Simulation summary

C12H11AgF3N3O3S2 in P-1 / r²SCAN+rVV10 / average volume of fluorine atoms by Bader partitioning: 15.4 Å3
TiNb3In2C2 in P3m1, trigonal / r2SCAN meta-GGA / average volume of titanium atoms by Bader partitioning: 10.1 Å3 / average volume of niobium atoms by Bader partitioning: 14.5 Å3 / average volume of indium atoms by Bader partitioning: 23.6 Å3 / average volume of carbon atoms by Bader partitioning: 11.9 Å3
Rb3SeF in Pm-3m / r²SCAN+rVV10 / average volume of rubidium atoms by Bader partitioning: 27.4 Å3 / average volume of selenium atoms by Bader partitioning: 53.9 Å3 / average volume of fluorine atoms by Bader partitioning: 14.9 Å3
TaRhIr2 in P4/mmm, tetragonal / r2SCAN meta-GGA / average volume of tantalum atoms by Bader partitioning: 11.4 Å3 / average volume of rhodium atoms by Bader partitioning: 14.3 Å3 / average volume of iridium atoms by Bader partitioning: 16.5 Å3
Mg4RhPdGe2 in P-6m2, hexagonal / r2SCAN meta-GGA / average volume of magnesium atoms by Bader partitioning: 6.7 Å3 / average volume of rhodium atoms by Bader partitioning: 34.2 Å3 / average volume of palladium atoms by Bader partitioning: 31.5 Å3 / average volume of germanium atoms by Bader partitioning: 23.9 Å3
C11H11N5O7 in Cc / r²SCAN+rVV10 / average volume of carbon atoms by Bader partitioning: 9.1 Å3 / average volume of hydrogen atoms by Bader partitioning: 5.4 Å3 / average volume of oxygen atoms by Bader partitioning: 15.7 Å3 / average volume of nitrogen atoms by Bader partitioning: 9.0 Å3
Ba8As5Se in I-4 / r²SCAN+rVV10 / average volume of barium atoms by Bader partitioning: 28.9 Å3 / average volume of arsenic atoms by Bader partitioning: 42.9 Å3 / average volume of selenium atoms by Bader partitioning: 40.5 Å3
Y2InAs in R-3m, rhombohedral / r²SCAN+rVV10 / average volume of yttrium atoms by Bader partitioning: 17.2 Å3 / average volume of indium atoms by Bader partitioning: 41.1 Å3 / average volume of arsenic atoms by Bader partitioning: 32.5 Å3
KAcSe4 in P4/nbm, tetragonal / r²SCAN+rVV10 / average volume of potassium atoms by Bader partitioning: 21.7 Å3 / average volume of actinium atoms by Bader partitioning: 24.7 Å3 / average volume of selenium atoms by Bader partitioning: 33.2 Å3
Au2F5 in P-1, triclinic / r2SCAN meta-GGA / average volume of gold atoms by Bader partitioning: 18.1 Å3 / average volume of fluorine atoms by Bader partitioning: 13.9 Å3
NdPtSb in P63mc, hexagonal / r2SCAN meta-GGA / average volume of neodymium atoms by Bader partitioning: 20.0 Å3 / average volume of platinum atoms by Bader partitioning: 26.8 Å3 / average volume of antimony atoms by Bader partitioning: 26.3 Å3
C27H20Br2O3 in P1, triclinic / r²SCAN+rVV10 / average volume of carbon atoms by Bader partitioning: 9.7 Å3 / average volume of hydrogen atoms by Bader partitioning: 6.4 Å3 / average volume of oxygen atoms by Bader partitioning: 18.6 Å3 / average volume of bromine atoms by Bader partitioning: 36.5 Å3
Cs3TiF8 in Cmcm, orthorhombic / r2SCAN meta-GGA / average volume of cesium atoms by Bader partitioning: 36.6 Å3 / average volume of titanium atoms by Bader partitioning: 6.5 Å3 / average volume of fluorine atoms by Bader partitioning: 16.8 Å3
Y7Cu3 in P63mc, hexagonal / r2SCAN meta-GGA / average volume of yttrium atoms by Bader partitioning: 23.5 Å3 / average volume of copper atoms by Bader partitioning: 33.7 Å3
Mg2Au4Sn in C2/m, monoclinic / r2SCAN meta-GGA / average volume of magnesium atoms by Bader partitioning: 5.8 Å3 / average volume of gold atoms by Bader partitioning: 24.5 Å3 / average volume of tin atoms by Bader partitioning: 19.8 Å3
LiRaLaS3 in Pnma / r²SCAN+rVV10 / average volume of lithium atoms by Bader partitioning: 3.5 Å3 / average volume of radium atoms by Bader partitioning: 31.1 Å3 / average volume of lanthanum atoms by Bader partitioning: 21.2 Å3 / average volume of sulfur atoms by Bader partitioning: 34.4 Å3
Y2PSe in R-3m, rhombohedral / r2SCAN meta-GGA / average volume of yttrium atoms by Bader partitioning: 15.5 Å3 / average volume of phosphorus atoms by Bader partitioning: 30.6 Å3 / average volume of selenium atoms by Bader partitioning: 32.2 Å3
CsRb3Au6S5 in P31m, trigonal / r²SCAN+rVV10 / average volume of cesium atoms by Bader partitioning: 38.6 Å3 / average volume of rubidium atoms by Bader partitioning: 27.0 Å3 / average volume of gold atoms by Bader partitioning: 29.8 Å3 / average volume of sulfur atoms by Bader partitioning: 27.8 Å3
TaV6Al in Amm2 / r2SCAN meta-GGA / average volume of tantalum atoms by Bader partitioning: 19.1 Å3 / average volume of vanadium atoms by Bader partitioning: 13.2 Å3 / average volume of aluminum atoms by Bader partitioning: 15.0 Å3
Ag6Au5Zn in Immm / r2SCAN meta-GGA / average volume of silver atoms by Bader partitioning: 16.0 Å3 / average volume of gold atoms by Bader partitioning: 19.3 Å3 / average volume of zinc atoms by Bader partitioning: 12.8 Å3
HfPt2Ag in I4/mmm / r2SCAN meta-GGA / average volume of hafnium atoms by Bader partitioning: 12.1 Å3 / average volume of platinum atoms by Bader partitioning: 19.4 Å3 / average volume of silver atoms by Bader partitioning: 15.3 Å3
TmRuSi in Pnma / r2SCAN meta-GGA / average volume of thulium atoms by Bader partitioning: 14.6 Å3 / average volume of ruthenium atoms by Bader partitioning: 20.8 Å3 / average volume of silicon atoms by Bader partitioning: 16.3 Å3
C6H8ClNO in P21/c / r²SCAN+rVV10 / average volume of carbon atoms by Bader partitioning: 9.7 Å3 / average volume of hydrogen atoms by Bader partitioning: 5.0 Å3 / average volume of oxygen atoms by Bader partitioning: 15.7 Å3 / average volume of nitrogen atoms by Bader partitioning: 12.3 Å3 / average volume of chlorine atoms by Bader partitioning: 35.3 Å3
Hf3Zr7Ga3Sb3 in P-62m / r2SCAN meta-GGA / average volume of hafnium atoms by Bader partitioning: 20.0 Å3 / average volume of zirconium atoms by Bader partitioning: 17.0 Å3 / average volume of gallium atoms by Bader partitioning: 24.0 Å3 / average volume of antimony atoms by Bader partitioning: 28.9 Å3
C14H14BrNO in P-1, triclinic / r²SCAN+rVV10 / average volume of carbon atoms by Bader partitioning: 10.3 Å3 / average volume of hydrogen atoms by Bader partitioning: 5.6 Å3 / average volume of oxygen atoms by Bader partitioning: 21.6 Å3 / average volume of nitrogen atoms by Bader partitioning: 10.9 Å3 / average volume of bromine atoms by Bader partitioning: 41.4 Å3
NdPdSn in Pnma, orthorhombic / r2SCAN meta-GGA / average volume of neodymium atoms by Bader partitioning: 20.9 Å3 / average volume of palladium atoms by Bader partitioning: 24.1 Å3 / average volume of tin atoms by Bader partitioning: 25.6 Å3
Sc2Au4Zn5 in Fmmm, orthorhombic / r2SCAN meta-GGA / average volume of scandium atoms by Bader partitioning: 12.4 Å3 / average volume of gold atoms by Bader partitioning: 23.6 Å3 / average volume of zinc atoms by Bader partitioning: 15.3 Å3
Y5Sc4Pt4 in I4/m, tetragonal / r2SCAN meta-GGA / average volume of yttrium atoms by Bader partitioning: 18.7 Å3 / average volume of scandium atoms by Bader partitioning: 13.9 Å3 / average volume of platinum atoms by Bader partitioning: 38.2 Å3
Ti11Sb5 in I422 / r2SCAN meta-GGA / average volume of titanium atoms by Bader partitioning: 13.6 Å3 / average volume of antimony atoms by Bader partitioning: 29.0 Å3
Mg17AgZn11 in Cm, monoclinic / r2SCAN meta-GGA / average volume of magnesium atoms by Bader partitioning: 7.8 Å3 / average volume of silver atoms by Bader partitioning: 38.1 Å3 / average volume of zinc atoms by Bader partitioning: 32.6 Å3
Li2CeHfSe4 in P2/m, monoclinic / r2SCAN meta-GGA / average volume of lithium atoms by Bader partitioning: 4.0 Å3 / average volume of cerium atoms by Bader partitioning: 20.6 Å3 / average volume of hafnium atoms by Bader partitioning: 14.6 Å3 / average volume of selenium atoms by Bader partitioning: 34.2 Å3
WPt12Al3 in P4/mmm, tetragonal / r2SCAN meta-GGA / average volume of tungsten atoms by Bader partitioning: 12.3 Å3 / average volume of platinum atoms by Bader partitioning: 17.5 Å3 / average volume of aluminum atoms by Bader partitioning: 5.4 Å3